Formula; System; Functional; Remark; Log10 of the rate constant of crossing the barrier in s⁻¹ (100 °C); Log10 of the rate constant of crossing the barrier in s⁻¹ (200 °C); Log10 of the rate constant of crossing the barrier in s⁻¹ (300 °C); Log10 of the rate constant of crossing the barrier in s⁻¹ (400 °C)
low-cristobalite SiO₂(101) carrying 4.9 single (Q³) SiOH groups per 100 Å²; "reaction O-Ta(NMe2)4* → O-TaH(NMe2)3* + MeN=CH2 (β-hydride elimination; following O-H* + Ta(NMe2)5 → O-Ta(NMe2)4* + HNMe2; the grafted Ta is bonded to one O of the surface), lateral cell size 1.63 nm²"; transition-state theory on RPBE//r2SCAN+rVV10; "not checked against measurements; a lower path may exist; the saddle may be that of another motion"; -9.7; -4.8; -1.7; 0.6